Computed values

Co-Pt-Al compound CoPt2Al2 (Imm2), (010) surface plane, 7.4 Å slab by DFT (PBE) -> D(E) averaged from about 0.2 eV below to about 0.2 eV above EF 0.690 states/eV per atom
ordered W0.5Mo0.5Ge0.5Si1.5 (Amm2), (010) surface plane, 9.1 Å slab by AM05 -> D(E) averaged from about 0.2 eV below to about 0.2 eV above EF 0.511 states/eV per atom
TiIrSi2 (titanium iridium silicide) (Pmc2_1) by DFT (PBE) (remark: doubtful: the k-mesh, or the interpolation on it, may be too coarse) -> D(E) averaged from about 0.2 eV below to about 0.2 eV above EF 0.626 states/eV per atom
HfNb3Ti2C6 (hafnium niobium titanium carbide) (C2/m), (100) surface plane, 19.9 Å slab by AM05 -> D(E) averaged from about 0.2 eV below to about 0.2 eV above EF 0.259 states/eV per atom
Fe2NiO3 (iron nickel oxide) (I4/mmm) by DFT (PBE) -> D(E) averaged from about 0.2 eV below to about 0.2 eV above EF 0.807 states/eV per atom, spin polarization near the Fermi level -43.69 %, maximum spin magnetic moment on a single atom 3.393 Bohr magnetons
ZrNb (P21/m), (001) surface, 17.0 Å film by DFT (PBE) -> D(E) averaged from about 0.2 eV below to about 0.2 eV above EF 1.329 states/eV per atom
anti-NiAs-type NbN, (10-10) surface plane, 5.1 Å slab by rev-vdW-DF2 -> D(E) averaged from about 0.2 eV below to about 0.2 eV above EF 0.800 states/eV per atom
PdSi (palladium silicide) (P2_13), (001) surface plane, 7.3 Å slab by optB88-vdW -> D(E) averaged from about 0.2 eV below to about 0.2 eV above EF 0.326 states/eV per atom
α-LaC2, (110) surface plane, 11.2 Å slab by DFT (LDA) -> D(E) averaged from about 0.2 eV below to about 0.2 eV above EF 0.316 states/eV per atom
Ru-Ni compound RuNi (R-3m) by DFT (PBE) -> D(E) averaged from about 0.2 eV below to about 0.2 eV above EF 1.385 states/eV per atom, average vF 3.565 10⁵ m/s
Zr-Ir compound Zr2Ir (I4/mcm), (101) surface plane, 4.3 Å slab by optB88-vdW -> D(E) averaged from about 0.2 eV below to about 0.2 eV above EF 1.234 states/eV per atom
NbCd3 (Pm-3m), (111) surface, 12.2 Å film by DFT (PBE) -> D(E) averaged from about 0.2 eV below to about 0.2 eV above EF 1.044 states/eV per atom